First-principles data

crystal	symmetry	method	energy of formation [eV/atom]
monoclinic Mo2WTaP4	Cm, no. 8	DFT-PBE	-0.66
orthorhombic PdRbCsIBr5	Imm2, no. 44	SevenNet-0 (machine-learned potential)	-1.09